First-principles data

MgGaTi(PO4)3 [R3c] by r2SCAN+U => ΔHf -2.72 eV/atom
tetragonal RuSn2 [I4/mcm] by DFT (PBEsol) => ΔHf -0.17 eV/atom
SrZnPF [P4/nmm] by r2SCAN meta-GGA => ΔHf -2.13 eV/atom
hexagonal TbPd2Cu3 [P6/mmm] by r2SCAN meta-GGA => ΔHf -0.47 eV/atom
CuHg2AlTe4 [Pmn21] by r2SCAN meta-GGA => ΔHf -0.30 eV/atom
Sn3Te4 [R-3m] by HSE06 hybrid DFT => ΔHf -0.22 eV/atom
tetragonal BaCuTe2 [P4/nmm] by r2SCAN meta-GGA => ΔHf -1.08 eV/atom
ZnHfO3 [R3c] by r2SCAN meta-GGA => ΔHf -2.87 eV/atom
trigonal Ba4Ta2O9 [P321] by HSE06 hybrid DFT => ΔHf -3.08 eV/atom
monoclinic ordered Mg0.8Zn0.2O [C2/m] by r2SCAN meta-GGA => ΔHf -2.71 eV/atom
monoclinic Cu2ZnSiSeS3 [Pc] by r2SCAN meta-GGA => ΔHf -0.62 eV/atom
rhombohedral CuFeO3 [R-3] by r2SCANh => ΔHf -1.18 eV/atom